4H-SiC in P63mc, Ag on Si's site, 4H polytype, charge -1, spin 1, on the hexagonal site of Si, about C3v symmetry, nucleus: Si with 4 C at 1.83 to 1.89 Å, 1.83 Å from the atom with the most spin, mean of 3 alike by r²SCAN on HSE06 geometries → Voronoi spin population of the atom 0.001 electrons
Y_Mo–H_ad defect pair in a free-standing trigonal-prismatic (2H) MoS2 monolayer by HSE06 (remark: the same atoms are lower as another defect; a charge is only barely stable; such values missed their lab check) → transition level ε(+/0) measured from the VBM 0.13 eV, transition level ε(+/0) measured down from the CBM 2.09 eV, ε(+1/0) vs. vacuum -6.25 eV
S substituting for one Si atom in the outermost layer of the Mo/Si-terminated tetragonal MoSi2(110) surface, off-site relaxation of S by rev-vdW-DF2 (remark: this method missed its lab check on pure metals) → E_f(S_Si) referenced to H2S(g) − H2(g) and solid Si -0.96 eV, energy change on moving the impurity to this site from an equivalent site 4.5 Å below the surface -1.90 eV
N-decorated V_O near the interface between Al2O3 and GaN(0001), 0.8 Å from the Ga-face GaN (0001) interface (interface 1) into the amorphous Al2O3 by r2SCAN (remark: one site in one model; the same calculation in HSE06 missed its lab check) → E_t − E_v (+1/0), GaN 0.23 eV, E_t − E_v (0/-1), GaN 0.78 eV
gaseous SO(OH)2, name: sulfurous acid by binary-encounter-Bethe (BEB) theory on G0W0 levels//ωB97X-D3(BJ) (remark: not checked against measurements) → Maxwellian electron-impact ionization rate coefficient at T_e = 2 eV 8.2e-17 m³/s, Maxwellian electron-impact ionization rate coefficient at T_e = 3 eV 8.8e-16 m³/s, Maxwellian electron-impact ionization rate coefficient at T_e = 5 eV 7.2e-15 m³/s, Maxwellian electron-impact ionization rate coefficient at T_e = 10 eV 4.5e-14 m³/s
perovskite KTaO3 with 4 Ta replaced by Nb in a supercell of 8 formula units, one SQS cell, zero stress, Cc symmetry by HSE06 on r²SCAN+rVV10 geometries (remark: not checked against measurements) → computed E_gap 3.5 eV
Si–N bond scission in SiF3-NHSi(CH3)3, a molecular model of SiCN, via acidic hydrolysis with H3O⁺ in water, explicit solvation by 3 further H2O, 1 mol dm⁻³ etchant, by an associative mechanism by ωB97M-V/SMD//B3LYP-D4 (remark: this method missed its lab check; probably too high, as the hydronium must stay beside the bond) → relative free energy of the product complex (PC) at 25 °C, with the sum of the isolated reactants set to zero -39.3 kJ mol⁻¹
the reaction 6 [AlH(CH3)2]2(g) + 1/2 [ScBr3]2(g) → Al3Sc(s) + 6 Al(CH3)3(g) + 3 Al(CH3)2Br(g) + 6 H2(g) by r²SCAN+rVV10//rev-vdW-DF2 (remark: this method missed its lab check, putting depositions too far uphill) → reaction energy (electronic) 4.41 eV, Gibbs free energy of reaction at 200 °C and 1 bar partial pressure of each gas -1.77 eV, Gibbs free energy of reaction at 300 °C and 1 bar partial pressure of each gas -2.95 eV, Gibbs free energy of reaction at 400 °C and 1 bar partial pressure of each gas -4.13 eV
reaction of Ta(CH3)3Cl2 with CH3OH to form Ta(CH3O)(CH3)2Cl2 and CH4 in the gas phase by PBE0-D3(BJ)//ωB97X-D3(BJ) (remark: the same calculation in ωB97M-V missed its lab check on transition metals' reaction enthalpies) → reaction enthalpy ΔH_r (298 K) -171.9 kJ mol⁻¹
clean (110) surface of tungsten, one impact of a neutral 50 eV Ar atom, polar angle of incidence 30°, impact parameters of 1.73 Å and 0.96 Å with respect to two first-layer W atoms, surface temperature 0 K, evaluated when the force on the projectile peaks by PBEsol on r²SCAN geometries (remark: not checked against measurements; one trajectory, not a mean) → potential energy with respect to the substrate at rest and the projectile at infinite separation 32.01 eV
the aqueous cleavage of the Si-O bond of Si(OH)2F-OSi(OH)3 (a cluster model of SiO2) by HF, no further explicit waters, etchant at 1 mol/L, associative path by DLPNO-CCSD(T)/CBS//B3LYP-D4 plus ωB97M-V/SMD solvation (remark: this method missed its lab check) → ΔG‡ at 25 °C (maximum rise in G from the reactants or any prior minimum) 104.7 kJ mol⁻¹, decadic logarithm of the Eyring–Polanyi rate per bond in s⁻¹ at 25 °C with etchant at 1 mol dm⁻³ -5.6
the aqueous cleavage of the Ti-N bond of Ti(OH)3-NHTi(OH)3 (a cluster model of the oxidised surface of a nitride of Ti) by water (helped by NH3), 3 further explicit waters, etchant at 1 mol/L, hydrolysis by r²SCAN-D4/SMD//B3LYP-D4 (remark: this method missed its lab check; includes the metal's uptake of water; the metal may hold too few waters; forms with a further bridge, which can be much lower, were left out) → G(TS) − ΣG(isolated reactants) for Ti–N bond cleavage at 25 °C -33.1 kJ mol⁻¹
amorphous InGaZnO4 surface with 6.9 OH groups per nm², band of the Si-H stretch of SiH2 bonded to N and O (the higher in wavenumber of 2 such; one mode per cell) at the reacting site before the step O-H* + O-SiH2(NHtBu)* → (O)2SiH2* + tBuNH2 (earlier: SiH2(NHtBu)2 binds at O-H and loses NHtBu as tBuNH2), in-plane cell area of 1.2 nm² by PBEsol (remark: not checked against measurements; one small patch, and a learned potential made the glass) → out-of-plane IR intensity per cell 24 km/mol
Rh(acac)3* → Rh(CH3C(O)CHC(CH2)O)(acac)2* + H* on CH3-modified Rh(211) (CH3 coverage 0.6 nm⁻²), 1.78 nm² cell, acac: acetylacetonate by harmonic transition-state theory on RPBE//rev-vdW-DF2 (remark: any barrier to entering the layer is left out; may be too fast, as any rise to the separated fragments isn't counted) → log10(reaction probability per collision from the gas) at 300 °C, site blocking by the layer ignored -20.0
α-aluminium oxide, complex of Y at the Al position and Cl at the O position (Y_Al–Cl_O), ground-state structure at each charge state q by r2SCAN (remark: one charge would lose its carrier to a band; not checked against measurements) → transition level ε(2+/+) measured from the VBM -0.30 eV, pressure coefficient of ε(+2/+1) − E_V -10 meV/GPa, linear pressure coefficient of E_CBM − ε(+2/+1) 60 meV/GPa
cleavage of the Si–Ge bond by aqueous F⁻ in the Si(OH)2F-GeH3 cluster model of SiGe, explicit solvation by 3 further H2O, 1 mol dm⁻³ etchant, by an associative mechanism by ωB97M-V/SMD//B3LYP-D4 (remark: this method missed its lab check) → relative free energy of the product complex (PC) at 25 °C, with the sum of the isolated reactants set to zero -97.0 kJ mol⁻¹